Formula; Space group; System; Functional; Remark; Result
gaseous PH2Br⁻; -; doublet, anion of: bromophosphine; ωB97X-D3(BJ); -; "harmonic normal-mode frequency no. 1 of 6 counted from the lowest 140 cm⁻¹; harmonic normal-mode frequency no. 2 of 6 counted from the lowest 340 cm⁻¹; harmonic normal-mode frequency no. 3 of 6 counted from the lowest 398 cm⁻¹; harmonic normal-mode frequency no. 4 of 6 counted from the lowest 1121 cm⁻¹; harmonic normal-mode frequency no. 5 of 6 counted from the lowest 2430 cm⁻¹; harmonic normal-mode frequency no. 6 of 6 counted from the lowest 2437 cm⁻¹"
indium gallium zinc oxide; R3m, rhombohedral; La_In defect, ordered model, q = 0, orientational average; HSE06 (partly with r²SCAN force constants) + T-matrix and Boltzmann transport; "the same calculation in r2SCAN missed its lab check; the real, disordered material conducts heat much less well"; concentration of defects at which the phonon thermal conductivity at 300 K falls by 10% 7.7e+19 cm⁻³
reaction Pt(CH3)2(Cp)* → Pt(CH3)(Cp)* + CH3* on Si-terminated PtSi(011) (axes b < a < c); -; -; harmonic transition-state theory on r²SCAN+rVV10//rev-vdW-DF2; "the same calculation in rev-vdW-DF2 missed its lab check on barriers; the barrier may be far too high, as the path may not begin at the reactant's lowest pose"; "base-10 logarithm of the forward reaction rate constant in s⁻¹ at 200 °C 5.5; base-10 logarithm of the forward reaction rate constant in s⁻¹ at 300 °C 6.9; base-10 logarithm of the forward reaction rate constant in s⁻¹ at 400 °C 7.9"
reaction Mo(PhEt)2* → Mo(cyclo[C(CHCH3)CHCHCHCHCH])(PhEt)* + H* on Mo(321); -; PhEt: ethylbenzene; harmonic transition-state theory on r²SCAN+rVV10//rev-vdW-DF2; the same calculation in rev-vdW-DF2 missed its lab check on barriers; "base-10 logarithm of the forward reaction rate constant in s⁻¹ at 200 °C 9.2; base-10 logarithm of the forward reaction rate constant in s⁻¹ at 300 °C 9.8; base-10 logarithm of the forward reaction rate constant in s⁻¹ at 400 °C 10.2; log10 of the reaction probability per incident gas molecule at 300 °C 0.0"
gas-phase fragmentation [SnH3F]⁺ (rearranged structure) → [SnH3]⁺ + F; -; -; ωB97M-V//ωB97X-D3(BJ); not checked against measurements; 0 K dissociation energy 3.48 eV
Al2O3 (amorphous, 7.2 surface F per nm²); -; "Cl atom (in Cl3Hf; bonded to Hf; Cl-Hf 2.32 Å; one of 2 alike) of reacted HfCl4 (split into Cl3Hf (on F and O) and Cl (on Al)), at a coverage of 0.90/nm²"; PBEsol ΔSCF on r²SCAN+rVV10 geometries; "not checked against measurements; one small patch, and a learned potential made the glass; the surface is metastable, as it has a lower form; other products may be lower"; Cl 2p3/2 XPS chemical shift referenced to the Cl atom bonded to Hf in the free HfCl4 molecule -1.10 eV
wurtzite GaN; P63mc; Ga on N's site, charge -1, spin 1/2, about Cs symmetry, nucleus: Ga with 3 N at 1.93 to 1.96 Å and 1 Ga at 2.26 Å, 2.26 Å from the atom with the most spin; PBEsol on HSE06 geometries; -; "CQ(⁶⁹Ga) -7.63 MHz; spin-up minus spin-down electron count in the atom's Voronoi cell 0.138 electrons"
Ni(CH3CH(CH3)NCHCNCH(CH3)CH3)(iPr-dad) adsorbed on Si-terminated NiSi2(111); -; iPr-dad: 1,4-diisopropyl-1,4-diazabutadiene; rev-vdW-DF2; -; "nearest surface Si distance from adsorbate Ni 2.16 Å; shortest nickel-nickel bond from adsorbate to surface 2.64 Å; nearest surface Si distance from adsorbate N 1.76 Å; nearest surface Si distance from adsorbate C 1.95 Å; nearest surface Ni distance from adsorbate C 2.12 Å; max. C-C bond length (adsorbate) 1.53 Å"